{"formula": "IGZO", "case": "knocked-on oxygen atom, layered Ga/Zn-ordered structure (b < a < c), PKA bonded to 2 Ga and 2 Zn, 182-atom supercell at 0 K, recoil along [1 -0.3 -0.75], 42° from aiming at a bonded neighbour, passing 0.3 Å from the O atom 2.6 Å ahead, one trajectory after a 24.8 eV recoil", "xc": "HSE06 on r2SCAN geometries", "remark": "not checked against measurements; may be off, as a trajectory didn't conserve energy well; may depend on the k-points and the cell's size", "trajectory maximum of E_pot − E_pot(perfect crystal) [eV]": 17.12}
{"formula": "rutile titania", "sg": "P42/mnm", "case": "substitutional Os on the Ti site, overall spin moment 1 μB when the defect charge is +3, 2 μB when it is +2", "xc": "r2SCAN + one-dimensional multiphonon theory with HSE06 coupling", "remark": "depends on the cell's size; from an extrapolated curve; other routes probably dominate; such values missed their lab check badly, and real capture can be far faster", "electron capture cross section by direct multiphonon emission at room temperature for the defect in charge state +3 [cm²]": 5.4e-21}
{"formula": "rutile germanium oxide", "case": "interstitial He diffusion, path: the lowest for long-range travel along one line, charge 0", "xc": "hybrid DFT (HSE06)", "remark": "not checked against measurements", "migration energy barrier [eV]": 0.15, "migration volume ΔVm = ∂Em/∂P [Å3]": 0.5, "strain derivative of the migration barrier for biaxial strain in the (001) plane (tensile positive) [meV/%]": -19, "strain derivative of the migration barrier for uniaxial stress along [100] (tensile strain positive) [meV/%]": -5}
{"formula": "the reaction cyclo[CH(SiI)CHCHCHCH]* → (Cp)* + SiI* on Si-terminated HfSi(210) (axes b < c < a)", "xc": "harmonic transition-state theory on rev-vdW-DF2", "remark": "this method missed its lab check on barriers; the saddle has no imaginary mode on a rigid slab", "log10(k1/s⁻¹), forward step, T = 200 °C": 7.0, "log10(k1/s⁻¹), forward step, T = 300 °C": 7.9, "log10(k1/s⁻¹), forward step, T = 400 °C": 8.5, "common logarithm of the rate constant of the back reaction in s⁻¹ per site, at 300 °C and unit coverages": 5.5}